Calculated properties

Formula, Space group, Case, Method, Remark, Result
ordered CsK0.5Rb0.5Se0.5S0.5, I212121, -, HISS, doubtful, directionally averaged hole effective mass (harmonic mean) 2.259 m_0
PInO3, Cmc21, -, r2SCAN+D3(BJ)-ATM, -, mean electronic dielectric constant ε∞ 3.846; long-wavelength refractive index n∞ averaged over polarisation directions 1.961
PtPd2, P-3m1, +2% isotropic strain within the (0001) plane, EAM (force field), -, volume per atom 15 Å³ per atom
BaNiPF, P4/nmm, -, r2SCAN+SOC, -, calculated band gap 0.0 eV
Na3IF2, P-3m1, -, r2SCAN+rVV10, -, electron effective mass 0.48 m_0
FeMn4, I4/m, -, MEAM (force field), not the ground state, volume per atom 12 Å³ per atom
monoclinic As2Se3, P21/c, -1% uniaxial strain along [001], r2SCAN+D3(BJ), -, lowest zone-center optical phonon frequency (negative if imaginary) 18.69 cm^-1
InGa2AsBi2, I-4m2, -, DFT-r2SCAN, "metallic, and in good metals electrons carry most of the heat; the lattice part leaves out scattering by electrons, so may be too high", "κl,avg (300 K) 3.983 W/(m·K); lattice thermal conductivity κ⊥ (normal to c) at 300 K 4.574 W/(m·K); isotropic average of the lattice thermal conductivity tensor at 300 K in the absence of isotopic disorder 3.998 W/(m·K)"